{"compound": "Co4ThNd", "space_group": "R3m, no. 160", "system": "double counting: fixed, bands: r2scan, kelvin: 600, wavelength: 5000", "method": "r2SCAN+DMFT at 600 K with a fixed double counting", "remark": "4f levels left out", "energy gap of the paramagnetic phase in the DMFT optical-response calculation [eV]": 0.0, "5000 nm optical reflectivity within DMFT [%]": 82, "α_DMFT(λ = 5000 nm) [per μm]": 24.6, "∫σ_DMFT(ω)dω/∫σ_band(ω)dω for ħω below 0.5 eV [%]": 104, "solar absorptance α_s of a planar surface (DMFT) [%]": 36.1, "T_vis of a 10 nm metal film from DMFT [%]": 15}